| Compound | Case | Functional | Remark | Result |
|---|---|---|---|---|
| amorphous SiO2 with 4.1 OH per nm² | reaction O-H* + Ni(dmap)2 → O-Ni(dmap)* + Hdmap (Ni(dmap)2 = bis(1-dimethylamino-2-propoxo)nickel) at a full inhibitor layer of (dimethylamino)trimethylsilane (bound by SiMe3(NMe2) + H* → SiC3H9* + C2H7N; 2.8 per nm²), 1.45 nm² cell | HSE06-D3(BJ)//r2SCAN+rVV10 | not checked against measurements; crowded by its periodic images; from a constrained structure, not a true saddle; its electronic state is in doubt; one patch of a glass that a learned potential made; the slab has a lower form | ΔE‡ (from the adsorbed state) 2.88 eV |
| bare Cu(111) | reaction Ru(tmm)(CO)3 → Ru(tmm)(CO)2* + CO* (Ru(tmm)(CO)3 = tricarbonyl(trimethylenemethane)ruthenium) at a full inhibitor layer of 1-hexene (bound by BuCHCH2 → C6H11* + ½ H2; 2.7 per nm²), 1.48 nm² cell, gas at 10 Pa | transition-state theory on optB88-vdW//r2SCAN+rVV10 | not checked against measurements; from a constrained structure, not a true saddle; the inhibitors move aside, over an unknown barrier; the product can fall back, so it assumes a further step that takes 1 s; the top may be a constrained point on the way into the layer; with estimated vibrations | base-10 logarithm of the per-site net rate in s⁻¹ at 150 °C, assuming no competing reactions -11.4; base-10 logarithm of the per-site net rate in s⁻¹ at 250 °C, assuming no competing reactions -11.8; base-10 logarithm of the per-site net rate in s⁻¹ at 350 °C, assuming no competing reactions -12.0 |
| fluorine-functionalized amorphous HfO₂ at a coverage of 6.7 F/nm² | bis(ethylcyclopentadienyl)ruthenium adsorbed on a full inhibitor layer of aniline (bound by aniline → aniline*; 3.3 per nm²), less one molecule per cell,, 1.19 nm² cell | ωB97M-V//r2SCAN+rVV10 | not checked against measurements; one patch of a glass that a learned potential made; the slab has a lower form | molecular adsorption energy, E(surface + molecule) − E(surface) − E(molecule) -1.23 eV |
| (2×2) oxygen-covered Ru(0001) surface (¼ ML in threefold hcp sites) | MoO2Cl2 adsorbed on a full inhibitor layer of (dimethylamino)trimethylsilane (bound by SiMe3(NMe2) → SiC3H9* + C2H6N*; 1.1 per nm²), less one molecule per cell,, 1.76 nm² cell, gas at 10 Pa | transition-state theory on r2SCAN+rVV10 | not checked against measurements; with estimated vibrations | log10 of the equilibrium fractional coverage of the molecular (non-dissociated) precursor state at 400 °C, ignoring its reactions 0.0 |
| bare TiN(100) | reaction MoO2Cl2 → MoO2Cl* + Cl* at a full inhibitor layer of 1,3-diisopropylimidazol-2-ylidene (bound by IiPr → C9H15N2* + ½ H2; 1.7 per nm²), less one molecule per cell,, 1.78 nm² cell | r2SCAN+rVV10 | not checked against measurements; its electronic state is in doubt | apparent activation energy relative to the separated reactants -4.25 eV; ΔE‡ (from the adsorbed state) 0.89 eV; transition-state energy difference between the inhibited and uninhibited surfaces (inhibited − uninhibited, each at its best site) -0.30 eV; reaction energy to the adsorbed products, relative to the separated reactants -4.56 eV |
| clean (110) facet of W | reaction MoCl5 → MoCl5* (between the inhibitors) at a full inhibitor layer of butanethiol (bound by BuSH → C4H9S* + ½ H2; 6.1 per nm²), less one molecule per cell,, 1.48 nm² cell | optB88-vdW//r2SCAN+rVV10 | not checked against measurements; the adsorbed precursor is ionized, so this holds only at about one per cell; the inhibitors move aside, over an unknown barrier; the reference layer relaxed to a lower form; the top may be a constrained point on the way into the layer | ΔE‡ (from the adsorbed state) 0.69 eV |